First-principles data

## HfVBr6 (space group P-31m), spins up-up-down
HSE06+D3(BJ) results
magnetic moment: 0.1 μB/atom

## Li2PbI4 (space group Imma)
r2SCAN results
elastic Debye temperature: 137.4 K

## MoCo3Si2 (space group P4/mmm)
PBEsol results
magnetic moment: 0.2 μB/atom

## Ba2Sc2O5 (space group P4/mmm)
PBEsol results
electron effective mass: 0.71 m_e